We ran GGA-PBEsol on MnFe2 (001) (space group Fmmm, orthorhombic) (11.9 Å thin film) and found that its work function φ is 5.0 eV.
We ran GGA-PBEsol on the (010) surface of In4AlAs2Sb3 (space group Cm) (4.5 Å film) and found that its ionization potential (IP) is 5.0 eV.
We ran GGA-PBE on TiSiC2 (11-20) (space group P6_3mc, hexagonal) (6.4 Å thin film) and found that its ionization potential (IP) is 4.2 eV.
When TiNiSi-type MnCoSi is calculated with LDA, the density of electronic states g(E) within roughly 0.4 eV on either side of the Fermi level is 0.769 states/eV per atom, the spin polarization near EF is -18.91 % and the highest spin moment of any atom is 2.812 Bohr magnetons. When it is measured, the ordered moment is 3 μB (TiNiSi type, for Mn, approximate).
We ran GGA-PBE on lead substituting for sodium (PbNa) in K2NaCl3 (space group P-3m1, trigonal) (site fraction 1/4) and found that its net spin magnetization integrated over the cell is 1 Bohr magnetons and its highest spin moment of any atom is 0.289 Bohr magnetons.
When PtPdMg2 (010) (space group C2/m, monoclinic) (6.0 Å thin film) is calculated with GGA-PBE, the average nearest-neighbor distance is 2.657 Å, the film thickness (nucleus to nucleus) is 4.996 Å and the smallest interatomic separation is 2.591 Å.
We ran GGA-PBEsol on TiTaSi4 (space group F222, orthorhombic) and found that its cell volume per atom is 14 Å^3/atom.
We ran GGA-PBE on ordered Sn0.5Si0.5C (11-20) (space group P3m1, trigonal) (5.0 Å thin film) and found that its average nearest-neighbor distance is 1.905 Å, its film thickness (nucleus to nucleus) is 3.807 Å and its smallest interatomic separation is 1.607 Å.
When the (11-20) surface of B4N3P (space group P3m1) (4.0 Å film) is calculated with LDA, the EA is 5.1 eV.
When ordered W0.5Mo0.5O3 (space group Pm, monoclinic) is calculated with GGA-PBE (remark: doubtful), the harmonic average of the effective mass of holes over crystal directions is 1.764 m_e.
When beta-germanium nitride (0001) (6.2 Å thin film) is calculated with GGA-PBE, the ionization potential (IP) is 6.2 eV.
We ran PET-MAD-S 1.6+D3(BJ) (machine-learned potential) on InSbSeTe2 (space group R3m) and found that its Voigt–Reuss–Hill shear modulus is 6.36 GPa, its Hill Young's modulus EH is 17.83 GPa, its c11 is 59.27 GPa, its c12 is 39.25 GPa, its c13 is 16.93 GPa and its c33 is 33.00 GPa.